DFT results

DD-RSH-CAM, as a correction to r²SCAN+rVV10 predicts that Ba5Nb3O12F(0001) in P63/m has an E_vac − E_VBM (DD-RSH-CAM) of 7.93 eV and a depth of the DD-RSH-CAM conduction band minimum below the vacuum level of 0.00 eV. DD-RSH-CAM, as a correction to r²SCAN+rVV10 gives CaZn2As2(10-11) in P-3m1 (remark: about 0.4 eV more on a face of like energy) an E_vac − E_VBM (DD-RSH-CAM) of 4.02 eV and a depth of the DD-RSH-CAM conduction band minimum below the vacuum level of 2.70 eV.